r²SCAN run on YNi2Te3 (P21/m) finished: calculated band gap with SOC = 0.00 eV